According to r2SCAN, a Ga atom (neighbours O at 1.83, 1.88 and 1.88 Å; H at 1.58 Å; nearest metal Zn at 2.99 Å; 1.58 Å from the defect) at interstitial H (charge -1; as H on metal; nearest metals Ga at 1.6 Å, Ga at 2.1 Å, In at 3.1 Å, Ga at 3.3 Å and Ga at 3.4 Å) in amorphous mixed oxide of indium, gallium and zinc in the atomic proportions 1:4:1 (remark: not checked against measurements; a learned potential made the glass; usually not the lowest form at this charge; includes a lasting rearrangement of the glass; without the cell's charged background, about 0.2 eV higher per unit of positive charge; with the core hole its sign may differ) has an initial-state Ga 1s binding-energy shift (relative to its element's mean in the defect-free film) of 0.34 eV and an initial-state Ga 1s binding-energy shift (relative to the same atom without the defect) of -0.02 eV.

At the r2SCAN level, a Ga atom (bonded to 4 O and 1 H; to 4 O without the defect; 2.10 Å from the defect) at an O vacancy with one H 2.0 Å away (charge -1; as H on metal; the missing O was bonded to 2 Ga and 2 Zn; the metals nearest to the vacant site are Ga at 1.5 Å, Zn at 1.6 Å, Ga at 2.0 Å, Zn at 2.7 Å and Zn at 2.8 Å) in a-Ga-Zn-O (cation ratio Ga:Zn = 2:1) (remark: not checked against measurements; a learned potential made the glass; metals trap two of the electrons; without the cell's charged background, about 0.2 eV higher per unit of positive charge; with the core hole its sign may differ) shows an initial-state Ga 1s binding-energy shift (relative to its element's mean in the defect-free film) of -0.41 eV and an initial-state Ga 1s binding-energy shift (relative to the same atom without the defect) of -0.03 eV.

According to r2SCAN, a Ga atom (bonded to 4 O; 3.55 Å from the defect) at an O vacancy (charge +2; the missing O was bonded to 3 Ga; nearest metals Ga at 1.7 Å, Ga at 2.1 Å, Ga at 2.8 Å, Ga at 3.1 Å and Ga at 3.6 Å) in Ga2O3 in the amorphous phase (remark: not checked against measurements; a learned potential made the glass; includes a lasting rearrangement of the glass; without the cell's charged background, about 0.2 eV higher per unit of positive charge; with the core hole its sign may differ) has an initial-state Ga 1s binding-energy shift (relative to its element's mean in the defect-free film) of 1.17 eV and an initial-state Ga 1s binding-energy shift (relative to the same atom without the defect) of 0.58 eV.

At the r2SCAN level, a Ga atom (bonded to 5 O; 3.41 Å from the defect) at interstitial H (charge -1; as a hydroxyl; nearest metals Ga at 2.4 Å, Ga at 2.7 Å, In at 2.7 Å, Ga at 2.8 Å and In at 3.2 Å) in a-In-Ga-O (cation ratio In:Ga = 1:5) (remark: not checked against measurements; a learned potential made the glass; it may ionize in a larger cell; metals trap two of the electrons, and in HSE06 such forms are almost never as stable as charge +1; without the cell's charged background, about 0.2 eV higher per unit of positive charge; with the core hole its sign may differ) shows an initial-state Ga 1s binding-energy shift (relative to its element's mean in the defect-free film) of 0.04 eV and an initial-state Ga 1s binding-energy shift (relative to the same atom without the defect) of -0.17 eV.

At the r2SCAN level, a Ga atom (bonded to 5 O; to 4 O without the defect; 3.58 Å from the defect) at an O vacancy (charge 0; the missing O was bonded to 3 Ga; nearest metals Ga at 1.6 Å, Ga at 2.0 Å, Ga at 2.1 Å, In at 3.3 Å and Ga at 3.4 Å) in a-In-Ga-O (cation ratio In:Ga = 1:2) (remark: not checked against measurements; a learned potential made the glass; includes a lasting rearrangement of the glass; with the core hole its sign may differ) shows an initial-state Ga 1s binding-energy shift (relative to its element's mean in the defect-free film) of -0.25 eV and an initial-state Ga 1s binding-energy shift (relative to the same atom without the defect) of -0.18 eV.

According to r2SCAN, a Ga atom (bonded to 5 O; 3.46 Å from the defect) at an O vacancy holding one H (charge -1; as H on metal; the missing O was bonded to 2 In and 2 Ga; nearest metals In at 1.9 Å, Ga at 1.9 Å, Ga at 2.1 Å, In at 2.6 Å and Ga at 3.5 Å) in a-In-Ga-O (cation ratio In:Ga = 2:1) (remark: not checked against measurements; a learned potential made the glass; metals trap two of the electrons, and in HSE06 such forms are almost never as stable as charge +1; without the cell's charged background, about 0.2 eV higher per unit of positive charge; with the core hole its sign may differ) has an initial-state Ga 1s binding-energy shift (relative to its element's mean in the defect-free film) of -0.16 eV and an initial-state Ga 1s binding-energy shift (relative to the same atom without the defect) of -0.08 eV.

At the r2SCAN level, a Ga atom (bonded to 4 O; to 5 O without the defect; 2.37 Å from the defect) at an O vacancy holding one H (charge +1; as H on metal; the missing O was bonded to 2 In and 2 Ga; nearest metals Ga at 1.9 Å, Ga at 2.4 Å, In at 2.4 Å, In at 2.8 Å and In at 3.4 Å) in amorphous mixed oxide of indium, gallium and zinc in the atomic proportions 2:3:1 (remark: not checked against measurements; a learned potential made the glass; without the cell's charged background, about 0.2 eV higher per unit of positive charge; with the core hole its sign may differ) shows an initial-state Ga 1s binding-energy shift (relative to its element's mean in the defect-free film) of 0.31 eV and an initial-state Ga 1s binding-energy shift (relative to the same atom without the defect) of -0.09 eV.

At the r2SCAN level, a Ga atom (bonded to 5 O; 2.03 Å from the defect) at an O vacancy holding one H (charge +1; as H on metal; the missing O was bonded to 3 Ga; nearest metals Ga at 1.8 Å, Ga at 1.8 Å, Ga at 2.0 Å, Zn at 2.9 Å and Ga at 3.0 Å) in a-Ga-Zn-O (cation ratio Ga:Zn = 5:1) (remark: not checked against measurements; a learned potential made the glass; without the cell's charged background, about 0.2 eV higher per unit of positive charge; with the core hole its sign may differ) shows an initial-state Ga 1s binding-energy shift (relative to its element's mean in the defect-free film) of 0.23 eV and an initial-state Ga 1s binding-energy shift (relative to the same atom without the defect) of 0.38 eV.

According to r2SCAN, a Ga atom (bonded to 4 O; 3.11 Å from the defect) at interstitial H (charge +1; as a hydroxyl; nearest metals Ga at 2.5 Å, In at 2.7 Å, Zn at 2.8 Å, Ga at 3.1 Å and In at 3.1 Å) in amorphous In-Ga-Zn oxide (In:Ga:Zn = 3:2:1) (remark: not checked against measurements; a learned potential made the glass; includes a lasting rearrangement of the glass; without the cell's charged background, about 0.2 eV higher per unit of positive charge; with the core hole its sign may differ) has an initial-state Ga 1s binding-energy shift (relative to its element's mean in the defect-free film) of 0.37 eV and an initial-state Ga 1s binding-energy shift (relative to the same atom without the defect) of 0.17 eV.

At the r2SCAN level, a Ga atom (bonded to 4 O; 2.22 Å from the defect) at an O vacancy (charge +2; the missing O was bonded to 3 Ga; nearest metals Ga at 1.8 Å, Ga at 2.2 Å, Ga at 2.5 Å, Zn at 2.9 Å and Zn at 3.8 Å) in a-Ga-Zn-O (cation ratio Ga:Zn = 1:1) (remark: not checked against measurements; a learned potential made the glass; includes a lasting rearrangement of the glass; without the cell's charged background, about 0.2 eV higher per unit of positive charge; with the core hole its sign may differ) shows an initial-state Ga 1s binding-energy shift (relative to its element's mean in the defect-free film) of 0.14 eV and an initial-state Ga 1s binding-energy shift (relative to the same atom without the defect) of 0.35 eV.

According to r2SCAN, a Ga atom (neighbours O at 1.83, 1.85 and 1.88 Å; H at 1.63 Å; nearest metal Zn at 2.96 Å; 1.63 Å from the defect) at an O vacancy holding two H (charge +2; as one H on metal and a hydroxyl; the missing O was bonded to 1 In, 1 Ga and 2 Zn; nearest metals Ga at 1.9 Å, Zn at 2.0 Å, In at 2.6 Å, Ga at 3.3 Å and Zn at 3.5 Å) in amorphous mixed oxide of indium, gallium and zinc in the atomic proportions 1:1:4 (remark: not checked against measurements; a learned potential made the glass; the structure isn't a minimum in HSE06; without the cell's charged background, about 0.2 eV higher per unit of positive charge; with the core hole its sign may differ) has an initial-state Ga 1s binding-energy shift (relative to its element's mean in the defect-free film) of 0.64 eV and an initial-state Ga 1s binding-energy shift (relative to the same atom without the defect) of 0.54 eV.